{"compound": "Ac2S2Te", "space_group": "P-3m1", "system": "(10-11) surface, 11.1 Å film", "method": "HSE", "calculated smallest direct gap [eV]": 1.661}
{"compound": "tetragonal CaCuAl", "space_group": "I4/mmm, No. 139", "method": "MACE-MPA-0 (machine-learned potential)", "remark": "without LO-TO splitting", "highest zone-center phonon [cm⁻¹]": 284}
{"compound": "monoclinic Cs7NaTe8", "space_group": "Cm, No. 8", "method": "PET-OMat-S+D3(BJ) (machine-learned potential)", "shear modulus (Hill average) [GPa]": 7.25, "Young's modulus (Hill average) [GPa]": 18.42, "highest zone-centre vibration of the computed cell [cm⁻¹]": 169.1, "energy of mixing from NaTe and CsTe in the Pbam structure [meV/atom]": 25.31, "Poisson's ratio (Hill average)": 0.271, "longitudinal speed of sound in a polycrystal [km/s]": 2.189}
{"compound": "Nb2RuAl3", "system": "(10-10) film, about 13 Å thick (on the ordered crystal's own axes), with Si for the outermost Al", "method": "GGA-PBEsol", "density of states within about 0.2 eV of the Fermi level [states/eV per atom]": 0.628}
{"compound": "cubic VMnFeCo", "space_group": "F-43m, No. 216", "method": "AM05", "remark": "doubtful", "calculated band gap [eV]": 0.0}
{"compound": "Sr5Sn3", "space_group": "Fmmm", "system": "neutral Sr vacancy (5-fold site), 32-atom cell", "method": "r²SCAN+D3(BJ)", "remark": "doubtful: the moment doesn't fit the electron count, so bands are partly filled on this k-mesh", "net spin moment of the cell [μB]": 2.25, "largest spin moment on one atom [μB]": 0.165}
{"compound": "monoclinic In3AlN3As", "space_group": "Pm, No. 6", "method": "r²SCAN+rVV10", "density of states within about 0.4 eV of the Fermi level [states/eV per atom]": 0.132}
{"compound": "rhombohedral BaSrSeTe", "space_group": "R3m, No. 160", "system": "(11-20) surface, 4.6 Å thick film", "method": "GGA-PBEsol", "ionization energy [eV]": 4.5}
{"compound": "tetragonal Ti2Ru", "space_group": "P4/mmm, No. 123", "system": "neutral point defect V_Ti (13-fold site), 24 atoms per supercell", "method": "GGA-PBEsol", "density of states within about 0.4 eV of the Fermi level [states/eV per atom]": 0.802}
{"compound": "tetragonal Ti4MnRh3", "space_group": "P4/mmm, No. 123", "system": "(110) surface, 10.5 Å thick film", "method": "r²SCAN+rVV10", "surface energy [J/m²]": 2.5}
{"compound": "monoclinic Sc6Se2TeS3", "space_group": "C2, No. 5", "method": "r²SCAN", "density [g/cm³]": 4.512, "mean distance to the nearest neighbour [Å]": 2.587, "lattice constant a [Å]": 6.600, "lattice constant b [Å]": 11.57, "lattice constant c [Å]": 6.657, "β of the conventional cell [°]": 109.4}
{"compound": "hexagonal SnAt2", "space_group": "P6_3mc, No. 186", "method": "N12-SX", "calculated band gap [eV]": 1.6}